Relaxed structures from a DFT study of the reaction O-H* + O-SnMe3* → (O)2SnMe2* + CH4 (later ligand exchange; following O-H* + SnMe4 → O-SnMe3* + CH4; the grafted Sn is bonded to one O of the surface) on hydroxylated rutile SnO2(110), with 4.7 terminal OH and 4.7 bridging OH per nm²

They can include metastable forms and reference structures, such as a clean host or a free molecule. Learned potentials proposed many of the starting structures, and made any amorphous part.

A slab (C3H32O108Sn49), relaxed in r2SCAN+rVV10 with the first 90 atoms held:
192
Lattice="11.7086 0 0 4.0184 10.9974 0 0 0 30" pbc="T T F"
H 0.828 0.143 6.003
H 3.453 1.976 6.006
H 6.062 3.806 6
H 8.692 5.643 6.003
H 11.317 7.475 6.007
H 13.927 9.304 6.001
O 2.922 1.295 6.444
O 5.537 3.125 6.444
O 8.164 4.962 6.444
O 10.786 6.794 6.445
O 13.402 8.622 6.445
O 4.319 10.459 6.444
H 6.565 1.755 6.693
H 9.187 3.588 6.692
H 11.807 5.422 6.694
H 2.718 7.256 6.695
H 5.341 9.089 6.694
H 7.963 10.921 6.693
O 7.095 1.01 7.107
O 9.716 2.843 7.107
O 12.337 4.676 7.109
O 3.249 6.51 7.108
O 5.871 8.343 7.108
O 8.492 10.176 7.108
O 9.669 0.12 8.24
O 12.29 1.953 8.241
O 3.202 3.786 8.242
O 5.824 5.619 8.24
O 8.445 7.452 8.241
O 11.066 9.284 8.242
Sn 2.659 1.777 8.392
Sn 5.279 3.61 8.392
Sn 7.901 5.443 8.391
Sn 10.522 7.275 8.392
Sn 13.143 9.109 8.392
Sn 4.056 10.942 8.392
Sn 8.5 1.793 8.464
Sn 11.122 3.626 8.466
Sn 2.034 5.459 8.466
Sn 4.655 7.292 8.465
Sn 7.277 9.125 8.466
Sn 9.898 10.958 8.466
O 4.719 1.633 8.638
O 7.339 3.466 8.635
O 9.961 5.299 8.638
O 12.582 7.132 8.639
O 3.494 8.965 8.635
O 6.116 10.798 8.637
O 7.262 0.776 9.745
O 9.883 2.609 9.745
O 12.504 4.442 9.746
O 3.417 6.274 9.745
O 6.038 8.107 9.745
O 8.659 9.94 9.746
O 11.658 0.071 10.449
O 2.571 1.904 10.45
O 5.192 3.738 10.449
O 7.813 5.571 10.449
O 10.434 7.403 10.45
O 13.055 9.236 10.45
Sn 1.314 0.911 11.747
O 5.114 1.058 11.712
Sn 3.936 2.744 11.747
O 7.735 2.891 11.712
Sn 6.556 4.577 11.747
O 10.356 4.724 11.713
Sn 9.178 6.41 11.747
O 12.977 6.557 11.713
Sn 11.799 8.243 11.747
O 3.89 8.39 11.713
Sn 14.42 10.076 11.748
O 6.511 10.223 11.714
Sn 7.173 0.905 11.802
Sn 9.794 2.737 11.802
Sn 12.415 4.57 11.802
Sn 3.328 6.403 11.802
Sn 5.949 8.236 11.802
Sn 8.57 10.069 11.803
O 9.226 0.759 11.857
O 11.847 2.592 11.857
O 2.76 4.425 11.857
O 5.381 6.258 11.858
O 8.002 8.091 11.858
O 10.623 9.924 11.857
O 2.657 1.782 13.054
O 5.278 3.615 13.054
O 7.899 5.448 13.054
O 10.52 7.281 13.055
O 13.141 9.114 13.055
O 4.054 10.947 13.054
O 7.122 0.978 13.847
O 9.742 2.811 13.847
O 12.365 4.644 13.847
O 3.279 6.477 13.849
O 8.517 10.139 13.849
O 5.899 8.308 13.851
O 9.64 0.166 15.04
O 12.261 1.998 15.04
O 3.175 3.832 15.041
O 5.797 5.663 15.043
O 8.417 7.496 15.046
O 11.041 9.33 15.042
Sn 5.844 0.013 15.15
Sn 11.694 0.02 15.1
Sn 2.606 1.853 15.098
Sn 5.228 3.686 15.099
Sn 7.849 5.519 15.1
Sn 10.47 7.353 15.099
Sn 13.093 9.185 15.101
O 4.666 1.699 15.191
Sn 8.466 1.846 15.154
O 7.287 3.532 15.19
Sn 11.086 3.679 15.151
O 9.908 5.366 15.192
Sn 13.709 5.514 15.153
O 12.529 7.198 15.191
Sn 4.623 7.346 15.16
O 3.442 9.031 15.192
Sn 7.238 9.176 15.165
O 6.062 10.864 15.187
O 12.452 4.516 16.448
O 8.617 10.01 16.448
O 7.211 0.85 16.451
O 9.831 2.686 16.453
O 3.366 6.349 16.454
O 5.985 8.176 16.466
O 11.598 0.151 17.154
O 2.513 1.987 17.151
O 5.14 3.818 17.155
O 7.761 5.644 17.158
O 10.381 7.482 17.156
O 13.006 9.316 17.16
O 6.464 10.292 18.21
O 5.065 1.124 18.259
O 7.683 2.955 18.267
O 10.306 4.789 18.272
O 12.919 6.62 18.251
O 3.836 8.45 18.278
Sn 1.281 0.958 18.431
Sn 3.899 2.793 18.428
Sn 6.521 4.63 18.436
Sn 9.144 6.463 18.433
Sn 11.765 8.297 18.434
Sn 14.39 10.127 18.444
Sn 7.122 0.978 18.507
Sn 9.745 2.81 18.509
Sn 12.366 4.643 18.501
Sn 3.275 6.477 18.509
Sn 5.894 8.317 18.54
Sn 8.515 10.144 18.5
O 9.199 0.803 18.669
O 11.82 2.636 18.664
O 2.733 4.467 18.654
O 5.352 6.301 18.686
O 7.977 8.132 18.669
O 10.593 9.969 18.668
O 2.688 1.744 19.788
O 5.305 3.57 19.789
O 7.936 5.407 19.796
O 10.55 7.245 19.796
O 13.168 9.075 19.799
O 4.103 10.893 19.79
H 3.226 0.992 20.189
H 5.835 2.825 20.204
H 8.469 4.654 20.197
H 11.082 6.5 20.204
H 13.693 8.319 20.205
H 4.668 10.127 20.167
O 5.657 8.878 20.441
O 8.223 10.621 20.446
O 6.864 1.461 20.459
O 9.475 3.29 20.46
O 12.127 5.131 20.456
O 2.939 6.907 20.459
H 2.327 6.243 20.815
H 7.6 9.973 20.815
H 6.347 0.776 20.905
H 8.93 2.613 20.886
H 11.615 4.446 20.908
H 4.983 5.488 21.482
H 6.643 5.67 22.097
H 14.921 9.667 22.235
C 5.598 5.93 22.261
Sn 5.381 8.053 22.261
H 7.981 8.652 22.829
H 14.458 8.111 22.947
C 3.519 8.88 22.926
H 5.279 5.547 23.231
H 6.974 10.064 23.203
C 7.041 8.978 23.275
H 3.634 9.313 23.919
H 7.045 8.701 24.33

A slab (C3H32O108Sn49), relaxed in r2SCAN+rVV10 with the first 90 atoms held:
192
Lattice="11.7086 0 0 4.0184 10.9974 0 0 0 30" pbc="T T F"
H 0.828 0.143 6.003
H 3.453 1.976 6.006
H 6.062 3.806 6
H 8.692 5.643 6.003
H 11.317 7.475 6.007
H 13.927 9.304 6.001
O 2.922 1.295 6.444
O 5.537 3.125 6.444
O 8.164 4.962 6.444
O 10.786 6.794 6.445
O 13.402 8.622 6.445
O 4.319 10.459 6.444
H 6.565 1.755 6.693
H 9.187 3.588 6.692
H 11.807 5.422 6.694
H 2.718 7.256 6.695
H 5.341 9.089 6.694
H 7.963 10.921 6.693
O 7.095 1.01 7.107
O 9.716 2.843 7.107
O 12.337 4.676 7.109
O 3.249 6.51 7.108
O 5.871 8.343 7.108
O 8.492 10.176 7.108
O 9.669 0.12 8.24
O 12.29 1.953 8.241
O 3.202 3.786 8.242
O 5.824 5.619 8.24
O 8.445 7.452 8.241
O 11.066 9.284 8.242
Sn 2.659 1.777 8.392
Sn 5.279 3.61 8.392
Sn 7.901 5.443 8.391
Sn 10.522 7.275 8.392
Sn 13.143 9.109 8.392
Sn 4.056 10.942 8.392
Sn 8.5 1.793 8.464
Sn 11.122 3.626 8.466
Sn 2.034 5.459 8.466
Sn 4.655 7.292 8.465
Sn 7.277 9.125 8.466
Sn 9.898 10.958 8.466
O 4.719 1.633 8.638
O 7.339 3.466 8.635
O 9.961 5.299 8.638
O 12.582 7.132 8.639
O 3.494 8.965 8.635
O 6.116 10.798 8.637
O 7.262 0.776 9.745
O 9.883 2.609 9.745
O 12.504 4.442 9.746
O 3.417 6.274 9.745
O 6.038 8.107 9.745
O 8.659 9.94 9.746
O 11.658 0.071 10.449
O 2.571 1.904 10.45
O 5.192 3.738 10.449
O 7.813 5.571 10.449
O 10.434 7.403 10.45
O 13.055 9.236 10.45
Sn 1.314 0.911 11.747
O 5.114 1.058 11.712
Sn 3.936 2.744 11.747
O 7.735 2.891 11.712
Sn 6.556 4.577 11.747
O 10.356 4.724 11.713
Sn 9.178 6.41 11.747
O 12.977 6.557 11.713
Sn 11.799 8.243 11.747
O 3.89 8.39 11.713
Sn 14.42 10.076 11.748
O 6.511 10.223 11.714
Sn 7.173 0.905 11.802
Sn 9.794 2.737 11.802
Sn 12.415 4.57 11.802
Sn 3.328 6.403 11.802
Sn 5.949 8.236 11.802
Sn 8.57 10.069 11.803
O 9.226 0.759 11.857
O 11.847 2.592 11.857
O 2.76 4.425 11.857
O 5.381 6.258 11.858
O 8.002 8.091 11.858
O 10.623 9.924 11.857
O 2.657 1.782 13.054
O 5.278 3.615 13.054
O 7.899 5.448 13.054
O 10.52 7.281 13.055
O 13.141 9.114 13.055
O 4.054 10.947 13.054
O 7.122 0.978 13.847
O 9.742 2.811 13.847
O 12.365 4.644 13.847
O 3.28 6.477 13.849
O 8.517 10.139 13.849
O 5.899 8.308 13.851
O 9.64 0.166 15.041
O 12.261 1.998 15.041
O 3.175 3.832 15.043
O 5.797 5.663 15.043
O 8.416 7.496 15.047
O 11.041 9.33 15.043
Sn 5.844 0.013 15.15
Sn 11.694 0.02 15.101
Sn 2.606 1.854 15.098
Sn 5.228 3.686 15.099
Sn 7.849 5.519 15.1
Sn 10.47 7.353 15.099
Sn 13.093 9.185 15.101
O 4.666 1.7 15.192
Sn 8.465 1.846 15.154
O 7.287 3.532 15.192
Sn 11.086 3.679 15.151
O 9.908 5.366 15.193
Sn 13.709 5.514 15.153
O 12.529 7.199 15.191
Sn 4.623 7.346 15.161
O 3.442 9.031 15.193
Sn 7.237 9.176 15.165
O 6.062 10.864 15.188
O 12.452 4.515 16.447
O 8.617 10.01 16.448
O 7.211 0.85 16.451
O 9.83 2.686 16.452
O 3.366 6.35 16.454
O 5.984 8.176 16.466
O 11.598 0.151 17.155
O 2.513 1.987 17.151
O 5.139 3.818 17.155
O 7.76 5.644 17.158
O 10.38 7.482 17.155
O 13.006 9.316 17.159
O 12.918 6.62 18.25
O 6.464 10.292 18.211
O 5.065 1.124 18.259
O 7.683 2.956 18.269
O 10.306 4.789 18.272
O 3.836 8.45 18.282
Sn 1.282 0.958 18.431
Sn 3.899 2.793 18.428
Sn 6.521 4.63 18.437
Sn 9.144 6.463 18.432
Sn 11.765 8.297 18.433
Sn 14.39 10.127 18.446
Sn 7.122 0.978 18.507
Sn 9.744 2.81 18.508
Sn 12.366 4.642 18.5
Sn 3.274 6.477 18.509
Sn 5.895 8.317 18.541
Sn 8.515 10.144 18.5
O 9.199 0.803 18.67
O 11.82 2.636 18.666
O 2.732 4.466 18.655
O 5.351 6.301 18.688
O 7.978 8.132 18.669
O 10.593 9.968 18.667
O 2.688 1.743 19.788
O 5.305 3.571 19.79
O 7.936 5.407 19.796
O 10.55 7.245 19.796
O 13.167 9.074 19.798
O 4.103 10.894 19.791
H 3.226 0.991 20.188
H 5.834 2.825 20.204
H 8.471 4.653 20.195
H 11.082 6.5 20.203
H 13.691 8.317 20.201
H 4.664 10.13 20.172
O 5.663 8.875 20.443
O 8.227 10.624 20.445
O 6.861 1.459 20.459
O 9.476 3.291 20.46
O 12.124 5.129 20.456
O 2.931 6.905 20.458
H 2.319 6.239 20.813
H 7.613 9.973 20.82
H 6.342 0.774 20.903
H 8.934 2.612 20.888
H 11.608 4.445 20.905
H 4.897 5.491 21.537
H 6.602 5.643 22.024
C 5.578 5.923 22.264
Sn 5.415 8.052 22.267
H 15.236 9.961 22.547
H 14.447 8.373 22.642
H 8.042 8.57 22.808
C 3.601 8.954 22.96
H 7.082 10.012 23.193
H 5.328 5.553 23.26
C 7.115 8.924 23.261
H 3.612 9.024 24.048
H 7.117 8.644 24.315

A slab (C3H32O108Sn49), relaxed in r2SCAN+rVV10 with the first 90 atoms held:
192
Lattice="11.7086 0 0 4.0184 10.9974 0 0 0 30" pbc="T T F"
H 0.828 0.143 6.003
H 3.453 1.976 6.006
H 6.062 3.806 6
H 8.692 5.643 6.003
H 11.317 7.475 6.007
H 13.927 9.304 6.001
O 2.922 1.295 6.444
O 5.537 3.125 6.444
O 8.164 4.962 6.444
O 10.786 6.794 6.445
O 13.402 8.622 6.445
O 4.319 10.459 6.444
H 6.565 1.755 6.693
H 9.187 3.588 6.692
H 11.807 5.422 6.694
H 2.718 7.256 6.695
H 5.341 9.089 6.694
H 7.963 10.921 6.693
O 7.095 1.01 7.107
O 9.716 2.843 7.107
O 12.337 4.676 7.109
O 3.249 6.51 7.108
O 5.871 8.343 7.108
O 8.492 10.176 7.108
O 9.669 0.12 8.24
O 12.29 1.953 8.241
O 3.202 3.786 8.242
O 5.824 5.619 8.24
O 8.445 7.452 8.241
O 11.066 9.284 8.242
Sn 2.659 1.777 8.392
Sn 5.279 3.61 8.392
Sn 7.901 5.443 8.391
Sn 10.522 7.275 8.392
Sn 13.143 9.109 8.392
Sn 4.056 10.942 8.392
Sn 8.5 1.793 8.464
Sn 11.122 3.626 8.466
Sn 2.034 5.459 8.466
Sn 4.655 7.292 8.465
Sn 7.277 9.125 8.466
Sn 9.898 10.958 8.466
O 4.719 1.633 8.638
O 7.339 3.466 8.635
O 9.961 5.299 8.638
O 12.582 7.132 8.639
O 3.494 8.965 8.635
O 6.116 10.798 8.637
O 7.262 0.776 9.745
O 9.883 2.609 9.745
O 12.504 4.442 9.746
O 3.417 6.274 9.745
O 6.038 8.107 9.745
O 8.659 9.94 9.746
O 11.658 0.071 10.449
O 2.571 1.904 10.45
O 5.192 3.738 10.449
O 7.813 5.571 10.449
O 10.434 7.403 10.45
O 13.055 9.236 10.45
Sn 1.314 0.911 11.747
O 5.114 1.058 11.712
Sn 3.936 2.744 11.747
O 7.735 2.891 11.712
Sn 6.556 4.577 11.747
O 10.356 4.724 11.713
Sn 9.178 6.41 11.747
O 12.977 6.557 11.713
Sn 11.799 8.243 11.747
O 3.89 8.39 11.713
Sn 14.42 10.076 11.748
O 6.511 10.223 11.714
Sn 7.173 0.905 11.802
Sn 9.794 2.737 11.802
Sn 12.415 4.57 11.802
Sn 3.328 6.403 11.802
Sn 5.949 8.236 11.802
Sn 8.57 10.069 11.803
O 9.226 0.759 11.857
O 11.847 2.592 11.857
O 2.76 4.425 11.857
O 5.381 6.258 11.858
O 8.002 8.091 11.858
O 10.623 9.924 11.857
O 2.657 1.782 13.054
O 5.278 3.615 13.054
O 7.899 5.448 13.054
O 10.52 7.281 13.055
O 13.141 9.114 13.055
O 4.054 10.947 13.054
O 7.119 0.974 13.848
O 9.744 2.812 13.847
O 12.364 4.644 13.848
O 3.277 6.476 13.847
O 5.901 8.309 13.85
O 8.52 10.14 13.851
O 9.643 0.165 15.043
O 12.262 1.999 15.04
O 3.173 3.831 15.041
O 5.796 5.665 15.042
O 8.418 7.496 15.044
O 11.038 9.329 15.046
Sn 11.696 0.02 15.102
Sn 8.466 1.846 15.148
Sn 2.606 1.853 15.101
Sn 5.227 3.686 15.098
Sn 7.849 5.519 15.097
Sn 10.471 7.352 15.099
Sn 13.091 9.186 15.1
Sn 5.84 0.012 15.162
O 4.665 1.699 15.188
O 7.287 3.532 15.19
Sn 11.088 3.68 15.155
O 9.909 5.365 15.192
Sn 13.708 5.512 15.152
O 12.53 7.198 15.193
Sn 4.621 7.346 15.154
O 3.442 9.031 15.191
Sn 7.244 9.178 15.161
O 6.064 10.864 15.193
O 7.22 0.845 16.446
O 9.833 2.683 16.45
O 3.364 6.348 16.45
O 12.452 4.52 16.454
O 5.986 8.183 16.456
O 8.607 10.008 16.465
O 11.609 0.151 17.159
O 2.51 1.983 17.157
O 5.133 3.821 17.151
O 7.76 5.649 17.152
O 10.384 7.477 17.158
O 13.002 9.313 17.157
O 5.067 1.128 18.212
O 7.686 2.957 18.254
O 10.306 4.788 18.267
O 12.927 6.622 18.277
O 3.831 8.452 18.252
O 6.459 10.284 18.276
Sn 1.283 0.961 18.447
Sn 3.902 2.789 18.433
Sn 6.52 4.626 18.426
Sn 9.143 6.46 18.429
Sn 11.765 8.296 18.436
Sn 14.385 10.129 18.434
Sn 7.118 0.981 18.497
Sn 9.743 2.809 18.505
Sn 12.366 4.642 18.512
Sn 3.279 6.475 18.504
Sn 5.894 8.313 18.513
Sn 8.518 10.148 18.535
O 9.196 0.804 18.665
O 11.82 2.635 18.67
O 2.733 4.468 18.667
O 5.355 6.302 18.658
O 7.971 8.13 18.683
O 10.602 9.966 18.666
O 2.706 1.727 19.794
O 5.31 3.578 19.787
O 7.931 5.397 19.783
O 10.544 7.247 19.8
O 13.169 9.078 19.8
O 4.08 10.905 19.798
H 3.259 0.965 20.181
H 5.847 2.827 20.189
H 8.461 4.649 20.197
H 11.075 6.498 20.207
H 13.703 8.334 20.207
H 4.607 10.142 20.196
O 6.837 1.465 20.444
O 8.289 10.688 20.439
O 9.477 3.289 20.456
O 12.096 5.123 20.462
O 3.041 6.964 20.459
O 5.551 8.763 20.461
H 6.237 0.807 20.826
H 4.953 8.092 20.828
H 8.949 2.606 20.893
H 11.557 4.442 20.891
H 2.526 6.279 20.909
H 7.828 7.332 21.251
C 7.955 7.7 22.264
Sn 8.15 9.827 22.254
H 10.853 10.067 22.397
H 5.602 10.681 22.536
H 8.842 7.251 22.709
H 7.073 7.427 22.843
H 2.686 1.005 22.974
C 10.059 10.401 23.068
C 6.513 10.934 23.076
H 6.115 0.483 23.194
H 10.211 9.927 24.039
H 6.378 10.698 24.131

A slab (C3H32O108Sn49), relaxed in r2SCAN+rVV10 with the first 90 atoms held:
192
Lattice="11.7086 0 0 4.0184 10.9974 0 0 0 30" pbc="T T F"
H 0.828 0.143 6.003
H 3.453 1.976 6.006
H 6.062 3.806 6
H 8.692 5.643 6.003
H 11.317 7.475 6.007
H 13.927 9.304 6.001
O 2.922 1.295 6.444
O 5.537 3.125 6.444
O 8.164 4.962 6.444
O 10.786 6.794 6.445
O 13.402 8.622 6.445
O 4.319 10.459 6.444
H 6.565 1.755 6.693
H 9.187 3.588 6.692
H 11.807 5.422 6.694
H 2.718 7.256 6.695
H 5.341 9.089 6.694
H 7.963 10.921 6.693
O 7.095 1.01 7.107
O 9.716 2.843 7.107
O 12.337 4.676 7.109
O 3.249 6.51 7.108
O 5.871 8.343 7.108
O 8.492 10.176 7.108
O 9.669 0.12 8.24
O 12.29 1.953 8.241
O 3.202 3.786 8.242
O 5.824 5.618 8.24
O 8.445 7.452 8.241
O 11.066 9.284 8.242
Sn 2.659 1.777 8.392
Sn 5.279 3.61 8.392
Sn 7.901 5.443 8.391
Sn 10.522 7.275 8.392
Sn 13.143 9.109 8.392
Sn 4.056 10.942 8.392
Sn 8.5 1.793 8.464
Sn 11.122 3.626 8.466
Sn 2.034 5.459 8.466
Sn 4.655 7.292 8.465
Sn 7.277 9.125 8.466
Sn 9.898 10.958 8.466
O 4.719 1.633 8.638
O 7.339 3.466 8.635
O 9.961 5.299 8.638
O 12.582 7.132 8.638
O 3.494 8.965 8.635
O 6.116 10.798 8.637
O 7.262 0.776 9.745
O 9.883 2.609 9.745
O 12.504 4.442 9.746
O 3.417 6.274 9.746
O 6.038 8.107 9.745
O 8.659 9.94 9.746
O 11.658 0.071 10.449
O 2.571 1.904 10.45
O 5.192 3.738 10.449
O 7.813 5.57 10.449
O 10.434 7.403 10.45
O 13.056 9.236 10.45
Sn 1.314 0.911 11.747
O 5.114 1.058 11.712
Sn 3.936 2.744 11.747
O 7.735 2.891 11.712
Sn 6.556 4.577 11.747
O 10.356 4.724 11.713
Sn 9.178 6.41 11.747
O 12.977 6.557 11.713
Sn 11.799 8.243 11.747
O 3.89 8.39 11.713
Sn 14.42 10.076 11.748
O 6.511 10.223 11.714
Sn 7.173 0.904 11.802
Sn 9.794 2.737 11.802
Sn 12.415 4.57 11.802
Sn 3.328 6.403 11.802
Sn 5.949 8.236 11.802
Sn 8.57 10.069 11.802
O 9.226 0.759 11.857
O 11.847 2.592 11.857
O 2.76 4.425 11.858
O 5.381 6.258 11.858
O 8.002 8.091 11.858
O 10.623 9.924 11.857
O 2.657 1.782 13.054
O 5.278 3.615 13.054
O 7.899 5.448 13.054
O 10.52 7.28 13.054
O 13.141 9.114 13.054
O 4.054 10.947 13.054
O 7.122 0.969 13.846
O 9.745 2.808 13.844
O 12.366 4.641 13.846
O 3.281 6.475 13.847
O 5.904 8.305 13.85
O 8.523 10.136 13.85
O 12.265 1.998 15.048
O 3.172 3.828 15.046
O 8.418 7.494 15.047
Sn 11.699 0.02 15.104
O 9.646 0.167 15.051
Sn 2.61 1.848 15.105
Sn 8.463 1.846 15.145
Sn 5.225 3.683 15.105
Sn 11.088 3.678 15.149
Sn 7.849 5.516 15.097
O 5.795 5.663 15.053
Sn 10.471 7.349 15.098
Sn 13.096 9.184 15.096
O 11.041 9.327 15.052
Sn 5.843 0.008 15.162
O 4.666 1.696 15.186
O 7.285 3.531 15.184
O 9.909 5.361 15.184
Sn 13.71 5.512 15.151
O 12.531 7.196 15.186
Sn 4.624 7.347 15.155
O 3.447 9.032 15.182
Sn 7.245 9.177 15.159
O 6.065 10.862 15.191
O 7.207 0.864 16.444
O 9.827 2.689 16.443
O 3.363 6.354 16.447
O 12.453 4.515 16.45
O 5.982 8.196 16.46
O 8.596 10.021 16.463
O 13.033 9.297 17.146
O 11.631 0.141 17.169
O 2.526 1.961 17.167
O 5.126 3.797 17.162
O 7.764 5.633 17.151
O 10.386 7.46 17.15
O 5.054 1.115 18.286
O 7.677 2.949 18.256
O 10.307 4.789 18.282
O 12.926 6.616 18.265
O 3.842 8.454 18.267
Sn 6.514 4.622 18.422
Sn 9.141 6.456 18.432
Sn 11.773 8.292 18.414
Sn 14.393 10.13 18.434
O 6.481 10.287 18.353
Sn 1.293 0.964 18.462
Sn 7.124 0.972 18.499
Sn 3.888 2.777 18.465
Sn 9.733 2.813 18.494
Sn 12.37 4.635 18.503
Sn 3.278 6.479 18.5
Sn 5.904 8.305 18.521
Sn 8.538 10.136 18.534
O 10.635 9.967 18.561
O 9.205 0.803 18.655
O 11.797 2.633 18.661
O 2.739 4.478 18.662
O 5.35 6.294 18.655
O 7.97 8.117 18.655
O 2.611 1.823 19.81
O 5.323 3.56 19.794
O 7.919 5.405 19.787
O 10.55 7.257 19.787
O 13.172 9.079 19.787
O 4.088 10.898 19.819
H 5.858 2.803 20.186
H 8.445 4.652 20.195
H 11.084 6.52 20.199
H 13.703 8.336 20.2
H 4.609 10.128 20.205
O 9.44 3.28 20.448
O 6.847 1.421 20.457
O 12.132 5.121 20.461
O 3.011 6.938 20.461
O 5.574 8.722 20.475
O 8.618 10.416 20.503
H 6.278 0.725 20.828
H 4.989 8.044 20.845
H 8.889 2.602 20.865
H 11.563 4.468 20.891
H 2.421 6.283 20.861
H 8.26 9.651 20.967
H 11.505 2.356 21.335
H 3.723 4.264 21.81
Sn 2.435 1.869 21.878
C 12.097 2.37 22.248
H 6.384 10.166 22.167
H 4.829 3.039 22.456
C 3.803 3.4 22.466
H 12.028 3.353 22.714
C 6.795 10.963 22.785
H 11.686 1.624 22.929
H 7.857 10.799 22.949
H 3.537 3.693 23.484
H 6.271 10.983 23.743

A slab (C2H28O108Sn49), relaxed in r2SCAN+rVV10 with the first 90 atoms held:
187
Lattice="11.7086 0 0 4.0184 10.9974 0 0 0 30" pbc="T T F"
H 0.828 0.143 6.003
H 3.453 1.976 6.006
H 6.062 3.806 6
H 8.692 5.643 6.003
H 11.317 7.475 6.007
H 13.927 9.304 6.001
O 2.922 1.295 6.444
O 5.537 3.125 6.444
O 8.164 4.962 6.444
O 10.786 6.794 6.445
O 13.402 8.622 6.445
O 4.319 10.459 6.444
H 6.565 1.755 6.693
H 9.187 3.588 6.692
H 11.807 5.422 6.694
H 2.718 7.256 6.695
H 5.341 9.089 6.694
H 7.963 10.921 6.693
O 7.095 1.01 7.107
O 9.716 2.843 7.107
O 12.337 4.676 7.109
O 3.249 6.51 7.108
O 5.871 8.343 7.108
O 8.492 10.176 7.108
O 9.669 0.12 8.24
O 12.29 1.953 8.241
O 3.202 3.786 8.242
O 5.824 5.618 8.24
O 8.445 7.452 8.241
O 11.066 9.284 8.242
Sn 2.659 1.777 8.392
Sn 5.279 3.61 8.392
Sn 7.901 5.443 8.391
Sn 10.522 7.275 8.392
Sn 13.143 9.109 8.392
Sn 4.056 10.942 8.392
Sn 8.5 1.793 8.464
Sn 11.122 3.626 8.466
Sn 2.034 5.459 8.466
Sn 4.655 7.292 8.465
Sn 7.277 9.125 8.466
Sn 9.898 10.958 8.466
O 4.719 1.633 8.638
O 7.339 3.466 8.635
O 9.961 5.299 8.638
O 12.582 7.132 8.638
O 3.494 8.965 8.635
O 6.116 10.798 8.637
O 7.262 0.776 9.745
O 9.883 2.609 9.745
O 12.504 4.442 9.746
O 3.417 6.274 9.746
O 6.038 8.107 9.745
O 8.659 9.94 9.746
O 11.658 0.071 10.449
O 2.571 1.904 10.45
O 5.192 3.738 10.449
O 7.813 5.57 10.449
O 10.434 7.403 10.45
O 13.056 9.236 10.45
Sn 1.314 0.911 11.747
O 5.114 1.058 11.712
Sn 3.936 2.744 11.747
O 7.735 2.891 11.712
Sn 6.556 4.577 11.747
O 10.356 4.724 11.713
Sn 9.178 6.41 11.747
O 12.977 6.557 11.713
Sn 11.799 8.243 11.747
O 3.89 8.39 11.713
Sn 14.42 10.076 11.748
O 6.511 10.223 11.714
Sn 7.173 0.904 11.802
Sn 9.794 2.737 11.802
Sn 12.415 4.57 11.802
Sn 3.328 6.403 11.802
Sn 5.949 8.236 11.802
Sn 8.57 10.069 11.802
O 9.226 0.759 11.857
O 11.847 2.592 11.857
O 2.76 4.425 11.858
O 5.381 6.258 11.858
O 8.002 8.091 11.858
O 10.623 9.924 11.857
O 2.657 1.782 13.054
O 5.278 3.615 13.054
O 7.899 5.448 13.054
O 10.52 7.28 13.054
O 13.141 9.114 13.054
O 4.054 10.947 13.054
O 7.118 0.969 13.848
O 9.745 2.809 13.844
O 12.365 4.64 13.846
O 3.282 6.475 13.846
O 5.907 8.308 13.853
O 8.521 10.137 13.854
O 9.645 0.165 15.049
O 12.263 1.998 15.044
O 3.174 3.828 15.046
Sn 11.698 0.019 15.099
Sn 2.608 1.849 15.098
Sn 8.464 1.845 15.143
Sn 5.227 3.686 15.099
Sn 7.851 5.517 15.099
Sn 13.709 5.511 15.148
O 5.797 5.665 15.052
Sn 10.471 7.349 15.1
O 8.419 7.495 15.05
Sn 13.091 9.184 15.095
O 11.036 9.327 15.05
Sn 5.836 0.007 15.17
O 4.666 1.699 15.189
O 7.286 3.532 15.188
Sn 11.088 3.678 15.153
O 9.909 5.362 15.186
O 12.531 7.196 15.186
Sn 4.625 7.35 15.155
O 3.443 9.031 15.184
Sn 7.249 9.179 15.171
O 6.065 10.862 15.193
O 7.212 0.855 16.443
O 9.826 2.688 16.445
O 3.365 6.348 16.442
O 12.452 4.518 16.451
O 5.982 8.199 16.464
O 8.594 10.026 16.485
O 13.009 9.301 17.147
O 11.632 0.136 17.156
O 2.519 1.964 17.155
O 5.136 3.804 17.156
O 7.767 5.639 17.155
O 10.387 7.463 17.156
O 3.835 8.447 18.239
O 5.066 1.125 18.27
O 7.682 2.952 18.268
O 10.306 4.786 18.278
O 12.928 6.614 18.274
Sn 1.284 0.968 18.448
Sn 3.892 2.785 18.433
Sn 6.522 4.623 18.424
Sn 9.143 6.459 18.44
Sn 11.769 8.287 18.427
Sn 14.389 10.122 18.417
O 6.477 10.29 18.383
Sn 7.13 0.969 18.489
Sn 9.741 2.81 18.501
Sn 12.369 4.636 18.508
Sn 3.28 6.476 18.492
Sn 5.904 8.301 18.524
O 9.209 0.799 18.634
O 5.353 6.289 18.647
O 10.617 9.96 18.624
Sn 8.536 10.138 18.583
O 11.809 2.631 18.653
O 2.739 4.473 18.653
O 7.974 8.126 18.661
O 2.651 1.791 19.796
O 5.315 3.566 19.796
O 7.924 5.401 19.793
O 10.554 7.243 19.794
O 13.175 9.078 19.786
O 4.073 10.892 19.795
H 5.852 2.822 20.189
H 8.451 4.656 20.205
H 11.082 6.502 20.208
H 13.704 8.336 20.199
H 4.581 10.112 20.18
O 6.899 1.394 20.452
O 9.485 3.262 20.461
O 12.117 5.092 20.466
O 3.033 6.949 20.452
O 5.502 8.695 20.462
O 8.538 10.476 20.553
H 6.377 0.66 20.817
H 4.88 8.022 20.784
H 8.942 2.577 20.877
H 11.547 4.424 20.876
H 2.494 6.273 20.886
Sn 3.359 0.775 21.447
H 0.778 0.499 22.183
H 4.29 3.207 22.163
H 5.656 9.956 22.43
C 1.693 0.037 22.549
H 5.556 2.011 22.499
C 4.489 2.211 22.558
H 1.852 0.308 23.592
H 4.16 2.16 23.596
